Formula; Symmetry; Method; Volume [Å³ per atom]
Ba2PtIrN2; P42/mnm, #136; DFT-r2SCAN; 20.9
Li2Ca2(CO3)3; P1, #1; DFT-r2SCAN; 11.3